- Li3HSe (Pm-3m): r2SCAN conduction-band effective mass 0.42 m0
- 6H-PbI₂: r²SCAN+rVV10 conduction-band effective mass 0.39 m0
- SrSbO₂Te (Cmcm): r2SCAN conduction-band effective mass 0.35 m0
- InPaGe₂O₈ (I4̄m2): r2SCAN conduction-band effective mass 4.10 m0
- rubidium magnesium titanium sulfide (Rb₂MgTiS₄) (I4̄): r²SCAN+rVV10 conduction-band effective mass 2.10 m0
- LiPF₆ (R3̄): r2SCAN conduction-band effective mass 0.79 m0
- C₆H₇NS (P1̄): r²SCAN+rVV10 conduction-band effective mass 4.30 m0
- K₈P₂S (Immm): r²SCAN+rVV10 conduction-band effective mass 0.26 m0
- Al₁₀Si₂O₁₉ (Pm): r2SCAN conduction-band effective mass 0.65 m0
- AuU(PO₄)₂ (C2/m): r²SCAN+U conduction-band effective mass 5.30 m0
- MgNi₄O₅(O₂)₂ (P2/c): r²SCAN+U conduction-band effective mass 1.70 m0
- RaSr₂Bi₂ intermetallic (P3̄m1): r²SCAN+rVV10 conduction-band effective mass 0.14 m0
- A-site-ordered perovskite YCu₃Fe₄O₁₂: r²SCAN+U conduction-band effective mass 13.00 m0
- calcium zirconium sulfide (CaZrS₃) (Pnma): r2SCAN conduction-band effective mass 1.60 m0
- silver telluride (AgTe) (Pnma): r²SCAN+rVV10 conduction-band effective mass 0.23 m0
- TiGeSe3 (Pnma): r²SCAN+rVV10 conduction-band effective mass 0.75 m0
- tantalum iridium aluminum antimonide (Ta₂Ir₂AlSb) (I4̄2d): r2SCAN conduction-band effective mass 0.32 m0
- Cs₃AsCl₆ (P2₁/c): r²SCAN+rVV10 conduction-band effective mass 1.80 m0
- C₁₄H₁₁FN₂OS (P1̄): r²SCAN+rVV10 conduction-band effective mass 6.60 m0
- barium tantalum oxide (BaTa₂O₆) (C2/m): r2SCAN conduction-band effective mass 1.20 m0
- Ag₃SeF (P2₁/c): r2SCAN conduction-band effective mass 0.27 m0
- cesium gold protactinium telluride (CsAuPaTe₃) (Cmcm): r²SCAN+rVV10 conduction-band effective mass 7.20 m0
- C₁₂H₁₇NS (P2₁): r²SCAN+rVV10 conduction-band effective mass 8.80 m0
- CsNaCoBr4 (P21/m): r²SCAN+U+rVV10 conduction-band effective mass 44.00 m0